Calculated properties

formula & symmetry & method & ε$_{1}$ at 633 nm & imaginary dielectric function ε$_{2}$(633 nm) \\
\hline
Ca1 Cu8 P4 & I4/m & r²SCAN & 8.4 & 13 \\
Ni2IrGa3 & P4/mmm & r²SCAN & -2.1 & 15 \\
Mg8PtSn2 & Immm & r²SCAN & -3.0 & 43 \\
Cu15 Ni4 Pt1 & P4/mmm & r²SCAN & -8.0 & 19 \\
Fe3 Zr5 & P4/mmm & r²SCAN & -2.7 & 23 \\
Bi2 Sb1 Se4 & C2/m & r²SCAN+rVV10 & 16 & 16 \\
Au3 Mg4 Ni1 & P4/mmm & r²SCAN & -22 & 19 \\
Au1 Ge2 Pd1 & P-3m1 & r²SCAN & -16 & 21 \\
Ir1 Si1 Zn2 & P6$_{3}$/mmc & r²SCAN & 7.0 & 11 \\
Au1 C2 Ga1 Zr4 & P-6m2 & r²SCAN & 1.7 & 15 \\
Au4 Ba2 In3 Zn1 & P-4m2 & r²SCAN & -13 & 19 \\
La1 Pd1 Pt2 Si2 & P-3m1 & r²SCAN & -3.0 & 12 \\
Ca1 Cu4 Ga6 & P-6m2 & r²SCAN & -19 & 25 \\
Al1 Au6 Sc5 & Immm & r²SCAN & -2.5 & 9.8 \\
As1 Au3 Ca4 & I4/mmm & r²SCAN & -3.4 & 24 \\
Co1 Ge1 Mn1 & P-62m & r²SCAN & 8.7 & 28 \\
C14 ReBe$_{2}$ & - & r²SCAN & -4.4 & 26 \\
La2RhPt3Ga4 & P-4m2 & r²SCAN & -3.3 & 14 \\
La1 Ni2 Zn9 & I4$_{1}$/amd & r²SCAN & -4.4 & 24 \\
Co5 Pd1 & Cmmm & r²SCAN & -11 & 23 \\
TiTcRhSn & F-43m & r²SCAN & 24 & 30 \\
Al3 Sc2 & Fdd2 & r²SCAN & -5.5 & 16 \\
Al1 Cu1 Rh1 Zr1 & F-43m & r²SCAN & 8.2 & 9.9 \\
Ru1 Ta3 & P4/mmm & r²SCAN & -1.2 & 22 \\